First-principles data

| crystal | system | method | remark | adsorption energy, negative when adsorption is favourable [eV] |
|---|---|---|---|---|
| N₂ adsorbed on the clean β-Si₃N₄(0001) surface | intact molecule, surface coverage 0.67 nm^-2 | rev-vdW-DF2//r²SCAN+rVV10 | not checked against measurements; the surface is metastable, as it has a lower form | -0.51 |